Computed values

mixed Cl/F-terminated Si(100)-(2×1), made from the one-Cl-per-dimer-atom surface by replacing 6.8 Cl per nm² with F, reaction Cl(surface) + 1/2 F2(g) → F(surface) + 1/2 Cl2(g), 1.18 nm² surface cell by RPBE//r2SCAN+rVV10 (remark: r2SCAN+rVV10 missed its lab check on metals) → mean reaction energy (from zero up to this coverage) -2.02 eV
amorphous HfO$_{2}$ with 0.8 Br per nm² put in place of OH, relative to a starting surface with 6.7 OH per nm², reaction OH(surface) + 1/2 Br2(g) → Br(surface) + 1/2 O2(g) + 1/2 H2(g), 1.20 nm² surface cell by rev-vdW-DF2//r2SCAN+rVV10 (remark: not checked against measurements; one patch of a glass that a learned potential made) → mean reaction energy (from zero up to this coverage) 1.32 eV